First-principles data

RPBE//rev-vdW-DF2 gives HCOO adsorbed on the Ir(111) surface with 1.9 preadsorbed EtCp ligands per nm² (supercell area of 1.61 nm²) (remark: the same calculation in rev-vdW-DF2 missed its lab check on clean surfaces) a formation energy w.r.t. H2O(g) + CH4(g) + H2(g) of 2.09 eV. rev-vdW-DF2 predicts that HCO adsorbed on Ru(0001) precovered with 1.3 dmbd per nm² (1.59 nm² cell, dmbd: 2,3-dimethylbutadiene) (remark: this method missed its lab check on clean surfaces; an adsorbed state may be short-lived) has a formation energy w.r.t. CH4(g) + H2O(g) + H2(g) of 1.16 eV.